Computed values

At the r2SCAN level, Pd3Pt (I4/mmm) shows a 450 nm reflectance of 68 %, a 550 nm reflectance of 72 %, a 633 nm reflectance of 75 % and a 650 nm reflectance of 76 %.

According to r2SCAN, Sc3ZrAs4 (Cmmm, no. 65) has a 450 nm reflectance of 42 %, a 550 nm reflectance of 42 %, a 633 nm reflectance of 38 % and a 650 nm reflectance of 38 %.

According to r2SCAN, La4SiN2 (Cmcm) has a 450 nm reflectance of 40 %, a 550 nm reflectance of 37 %, a 633 nm reflectance of 44 % and a 650 nm reflectance of 45 %.

At the r2SCAN level, Sr2Au4Sn3Sb (P-4m2, no. 115) shows a 450 nm reflectance of 47 %, a 550 nm reflectance of 52 %, a 633 nm reflectance of 55 % and a 650 nm reflectance of 55 %.

At the r2SCAN level, Y4Ag3Al (P4/mmm, no. 123) shows a 450 nm reflectance of 41 %, a 550 nm reflectance of 51 %, a 633 nm reflectance of 54 % and a 650 nm reflectance of 54 %.

At the r²SCAN+rVV10 level, La2PdPtSb2 (P3m1, no. 156) shows a 450 nm reflectance of 42 %, a 550 nm reflectance of 44 %, a 633 nm reflectance of 54 % and a 650 nm reflectance of 55 %.

According to r²SCAN+rVV10, Rb2Tl2Te2S (C2/m, no. 12) has a 450 nm reflectance of 24 %, a 550 nm reflectance of 28 %, a 633 nm reflectance of 49 % and a 650 nm reflectance of 50 %.

According to r2SCAN, La8MgCu2 (C2/m, no. 12) has a 450 nm reflectance of 62 %, a 550 nm reflectance of 68 %, a 633 nm reflectance of 68 % and a 650 nm reflectance of 68 %.

At the r2SCAN level, La3Ru2Ge4 (C2/m, no. 12) shows a 450 nm reflectance of 45 %, a 550 nm reflectance of 45 %, a 633 nm reflectance of 46 % and a 650 nm reflectance of 46 %.

According to r2SCAN, YPtAu2 (I4/mmm) has a 450 nm reflectance of 48 %, a 550 nm reflectance of 50 %, a 633 nm reflectance of 54 % and a 650 nm reflectance of 54 %.

At the r2SCAN level, La3Pt2Zn4 (C2/m, no. 12) shows a 450 nm reflectance of 42 %, a 550 nm reflectance of 59 %, a 633 nm reflectance of 71 % and a 650 nm reflectance of 72 %.

At the r2SCAN level, SmRh4B4 (P42/nmc) shows a 450 nm reflectance of 53 %, a 550 nm reflectance of 51 %, a 633 nm reflectance of 52 % and a 650 nm reflectance of 54 %.

At the r2SCAN level, SrCaNi4Ge2 (P-6m2, no. 187) shows a 450 nm reflectance of 48 %, a 550 nm reflectance of 42 %, a 633 nm reflectance of 50 % and a 650 nm reflectance of 52 %.

According to r2SCAN, Y2Pd21Si6 (Fm-3m, no. 225) has a 450 nm reflectance of 48 %, a 550 nm reflectance of 54 %, a 633 nm reflectance of 59 % and a 650 nm reflectance of 60 %.

According to r2SCAN, BaMgGa2Sn2 (P-3m1, no. 164) has a 450 nm reflectance of 67 %, a 550 nm reflectance of 67 %, a 633 nm reflectance of 63 % and a 650 nm reflectance of 62 %.

At the r2SCAN level, BaPd5P2 (Immm, no. 71) shows a 450 nm reflectance of 42 %, a 550 nm reflectance of 42 %, a 633 nm reflectance of 40 % and a 650 nm reflectance of 41 %.

According to r2SCAN, Zn3Ga8 (Pm-3m, no. 221) has a 450 nm reflectance of 83 %, a 550 nm reflectance of 83 %, a 633 nm reflectance of 84 % and a 650 nm reflectance of 84 %.

At the r2SCAN level, La6PdZn5 (Cmmm, no. 65) shows a 450 nm reflectance of 59 %, a 550 nm reflectance of 59 %, a 633 nm reflectance of 57 % and a 650 nm reflectance of 57 %.

At the r2SCAN level, ScPd3Al2 (P4/mmm, no. 123) shows a 450 nm reflectance of 32 %, a 550 nm reflectance of 51 %, a 633 nm reflectance of 64 % and a 650 nm reflectance of 66 %.

According to r2SCAN, ZrAl5 (Cmmm, no. 65) has a 450 nm reflectance of 64 %, a 550 nm reflectance of 62 %, a 633 nm reflectance of 61 % and a 650 nm reflectance of 62 %.

According to r2SCAN, BaAuZn3 (I4mm, no. 107) has a 450 nm reflectance of 62 %, a 550 nm reflectance of 67 %, a 633 nm reflectance of 66 % and a 650 nm reflectance of 65 %.

At the r2SCAN level, MgPt6Sn (P4/mmm) shows a 450 nm reflectance of 65 %, a 550 nm reflectance of 63 %, a 633 nm reflectance of 60 % and a 650 nm reflectance of 60 %.

At the r2SCAN level, ScNiGa (Pnma, no. 62) shows a 450 nm reflectance of 51 %, a 550 nm reflectance of 53 %, a 633 nm reflectance of 54 % and a 650 nm reflectance of 54 %.

According to r2SCAN, Rb4CoH6 (Im-3m, no. 229) has a 450 nm reflectance of 4 %, a 550 nm reflectance of 1 %, a 633 nm reflectance of 3 % and a 650 nm reflectance of 2 %.